- Sr2CuO2Cl (R-3m), S replacing O, 1 in every 8 substituted: N12 (remark: doubtful: it includes the strain energy of another functional's geometry) substitution energy 2.36 eV